We ran rev-vdW-DF2 on the CHCHCCHCHC/Ru(10-11) adsorption system and found that its sum of net atomic Bader charges over the adsorbate is -1.31 e, its work function change upon adsorption at one adsorbate per 0.93 nm² is -0.71 eV and its highest unscaled harmonic adsorbate frequency ω_max is 3034 cm-1. When Ru(dmbd)(CO)3 adsorbed on Al-terminated RuAl(100) precovered with 4.3 C2H5 per nm² (1.61 nm² cell, dmbd: 2,3-dimethylbutadiene) is calculated with rev-vdW-DF2, the sum of net atomic Bader charges over the adsorbate is -0.04 e, the ΔΦ_ads is -0.29 eV and the highest unscaled harmonic adsorbate frequency ω_max is 3112 cm-1. When C₂F₆ adsorbed on α-cristobalite SiO₂(101) with 4.9 × 10¹⁴ single silanols per cm² (not dissociated, surface concentration 0.61E14 cm-2) is calculated with r²SCAN+rVV10, the adsorbate charge state from Bader charge analysis (net charge, electron gain negative) is -0.02 e and the VL shift upon adsorption is -0.01 eV. We ran rev-vdW-DF2 on BH2 adsorbed on Rh(111) precovered with 1.3 acac per nm² (1.57 nm² cell, acac: acetylacetonate) (remark: a bond is so stretched that an adsorbate may be little more than its pieces) and found that its sum of net atomic Bader charges over the adsorbate is 0.12 e, its ΔΦ_ads is 0.00 eV and its highest unscaled harmonic adsorbate frequency ω_max is 2499 cm-1. We ran rev-vdW-DF2 on Me-amd adsorbed on Ru/Si-terminated CsCl-type RuSi(110) (Me-amd: N,N'-dimethylacetamidinate) and found that its sum of net atomic Bader charges over the adsorbate is -0.36 e, its work function change upon adsorption at one adsorbate per 0.97 nm² is -1.24 eV and its highest unscaled harmonic adsorbate frequency ω_max is 3067 cm-1. When B2H6 adsorbed on Si(100)-(2×1), with one NH2 and one H on each dimer, and every NH2 on the same side of the row (coverage 0.85 per nm², intact) is calculated with r²SCAN+rVV10, the adsorbate charge state from Bader charge analysis (net charge, electron gain negative) is -0.03 e and the VL shift upon adsorption is 0.07 eV. We ran r²SCAN+rVV10 on SiF₄ adsorbed on the bare (111) facet of Ni (not dissociated, surface concentration 1.20E14 cm-2) and found that its adsorbate charge state from Bader charge analysis (net charge, electron gain negative) is -0.07 e, its change in work function on adsorption (ΔΦ) is -0.16 eV and its adsorbate magnetic moment, Hirshfeld spin analysis, magnitude is 0.00 μB. We ran rev-vdW-DF2 on the CH₃C/Ir(111) adsorption system and found that its sum of net atomic Bader charges over the adsorbate is -0.21 e, its work function change upon adsorption at one adsorbate per 1.03 nm² is -0.47 eV and its highest unscaled harmonic adsorbate frequency ω_max is 2992 cm-1. When atomic O adsorbed on Si-terminated, (111)-oriented C54-TiSi₂ precovered with 13.2 × 10¹⁴ Si atoms/cm² (surface cell area 1.36 nm²) is calculated with rev-vdW-DF2 (remark: the search may have missed a lower arrangement of the layer), the sum of net atomic Bader charges over the adsorbate is -1.62 e, the ΔΦ_ads is 0.01 eV and the highest unscaled harmonic adsorbate frequency ω_max is 650 cm-1. When the BCl/Mo(321) adsorption system is calculated with rev-vdW-DF2 (remark: some starts fell apart, so it may be short-lived), the sum of net atomic Bader charges over the adsorbate is -0.87 e, the work function change upon adsorption at one adsorbate per 1.11 nm² is 0.02 eV and the highest unscaled harmonic adsorbate frequency ω_max is 583 cm-1. When MeOH adsorbed on bare α-Al2O3(0001) (not dissociated, surface concentration 0.73E14 cm-2) is calculated with r²SCAN+rVV10, the adsorbate charge state from Bader charge analysis (net charge, electron gain negative) is 0.01 e and the VL shift upon adsorption is -0.54 eV. When F₂/O-terminated TiN(111), the O filling every site of the would-be next N layer (not dissociated, surface concentration 1.08E14 cm-2) is calculated with r²SCAN+rVV10 (remark: a lower site may have been missed; an idealized termination; at best metastable, as a reacted form is lower in r2SCAN+rVV10), the adsorbate charge state from Bader charge analysis (net charge, electron gain negative) is -0.06 e and the change in work function on adsorption (ΔΦ) is 0.18 eV. We ran rev-vdW-DF2 on Hf(NH)I adsorbed on Hf/N-terminated HfN(100) (remark: the program warned about an electronic state) and found that its sum of net atomic Bader charges over the adsorbate is -0.57 e, its work function change upon adsorption at one adsorbate per 1.03 nm² is 0.57 eV and its highest unscaled harmonic adsorbate frequency ω_max is 3443 cm-1. We ran rev-vdW-DF2 on SiHF adsorbed on W(110) and found that its sum of net atomic Bader charges over the adsorbate is -0.46 e, its work function change upon adsorption at one adsorbate per 1.14 nm² is 0.21 eV and its highest unscaled harmonic adsorbate frequency ω_max is 1607 cm-1. When NO on H-terminated Si₀.₅Ge₀.₅(100)-(2×1), with one H per dimer atom (not dissociated, surface concentration 0.82E14 cm-2) is calculated with r²SCAN+rVV10 (remark: one random arrangement of the alloy; at best metastable, as a reacted form is lower in r2SCAN+rVV10), the adsorbate charge state from Bader charge analysis (net charge, electron gain negative) is -0.11 e, the VL shift upon adsorption is 0.07 eV and the adsorbate magnetic moment, Hirshfeld spin analysis, magnitude is 0.95 μB. We ran rev-vdW-DF2 on the Co(C₂H₄)Cl/Co(0001) adsorption system and found that its sum of net atomic Bader charges over the adsorbate is -0.64 e, its work function change upon adsorption at one adsorbate per 0.85 nm² is -0.58 eV and its highest unscaled harmonic adsorbate frequency ω_max is 2945 cm-1. When atomic Cl adsorbed on chlorinated monoclinic HfO2(-111), with 2.3 terminal Cl and 6.9 bridging Cl per nm² (coverage of 0.76 nm⁻²) is calculated with r²SCAN+rVV10, the adsorbate charge state from Bader charge analysis (net charge, electron gain negative) is -0.24 e, the VL shift upon adsorption is 0.36 eV and the adsorbate magnetic moment, Hirshfeld spin analysis, magnitude is 0.69 μB. We ran rev-vdW-DF2 on a single H atom bound to the Ni/Si-terminated NiSi(111) slab already carrying 7.8 extra Si adatoms per nm² (surface cell area 1.16 nm²) (remark: the surface itself rearranges) and found that its sum of net atomic Bader charges over the adsorbate is -0.62 e, its ΔΦ_ads is -0.11 eV and its highest unscaled harmonic adsorbate frequency ω_max is 2028 cm-1. When AlCl3 adsorbed on amorphous Ta2O5 with 4.7 OH per nm² (coverage 0.79 per nm², intact) is calculated with r²SCAN+rVV10 (remark: partly dissociated, with a bond stretched by over 18%; one small patch, and a learned potential made the glass; the surface is metastable, as it has a lower form), the adsorbate charge state from Bader charge analysis (net charge, electron gain negative) is 0.15 e and the VL shift upon adsorption is 0.95 eV. We ran r²SCAN+rVV10 on 1,3-dimethylimidazol-2-ylidene adsorbed on diamond(100)-(2×1), with one H on each dimer atom (coverage 0.99 per nm², intact) and found that its adsorbate charge state from Bader charge analysis (net charge, electron gain negative) is 0.00 e and its VL shift upon adsorption is -0.08 eV. We ran rev-vdW-DF2 on the NHN/Cu(111) adsorption system and found that its sum of net atomic Bader charges over the adsorbate is -0.43 e, its work function change upon adsorption at one adsorbate per 0.9 nm² is -0.22 eV and its highest unscaled harmonic adsorbate frequency ω_max is 3044 cm-1. We ran rev-vdW-DF2 on Al(CH3)2Cl adsorbed on Al-terminated θ-CuAl2(001) precovered with 2.2 acac per nm² (1.83 nm² cell, acac: acetylacetonate) (remark: the surface itself rearranges; the layer has a lower arrangement that the search missed) and found that its sum of net atomic Bader charges over the adsorbate is -0.04 e, its ΔΦ_ads is -0.07 eV and its highest unscaled harmonic adsorbate frequency ω_max is 3012 cm-1. When star-C4 adsorbed on Si-terminated TaSi2(10-12) (star-C4: three bare carbon atoms around a fourth) is calculated with rev-vdW-DF2, the sum of net atomic Bader charges over the adsorbate is -4.57 e, the work function change upon adsorption at one adsorbate per 1.53 nm² is -0.01 eV and the highest unscaled harmonic adsorbate frequency ω_max is 1226 cm-1. We ran r²SCAN+rVV10 on SiHMe3 adsorbed on β-Si3N4(0001) with 6.0 F and 6.0 NH per nm² (not dissociated, surface concentration 0.67E14 cm-2) and found that its adsorbate charge state from Bader charge analysis (net charge, electron gain negative) is 0.05 e and its VL shift upon adsorption is -0.24 eV. We ran rev-vdW-DF2 on Mo(cyclo[CCHCHCHCH])Cp adsorbed on Si-terminated Mo5Si3(110) and found that its sum of net atomic Bader charges over the adsorbate is -0.06 e, its work function change upon adsorption at one adsorbate per 1.68 nm² is -1.18 eV and its highest unscaled harmonic adsorbate frequency ω_max is 3160 cm-1. When BuPO3H2 adsorbed on hydroxylated anatase TiO2(001), with 4.7 terminal OH per nm² (not dissociated, surface concentration 0.78E14 cm-2) is calculated with r²SCAN+rVV10 (remark: the real surface's reconstruction is left out), the adsorbate charge state from Bader charge analysis (net charge, electron gain negative) is 0.08 e and the VL shift upon adsorption is -0.63 eV. When H₂ on the Al/Ni-terminated (110) surface of NiAl at an initial Al(CH₃) coverage of 7.5 nm⁻² (surface cell area 0.94 nm²) is calculated with rev-vdW-DF2, the sum of net atomic Bader charges over the adsorbate is 0.00 e, the ΔΦ_ads is 0.00 eV and the highest unscaled harmonic adsorbate frequency ω_max is 4282 cm-1.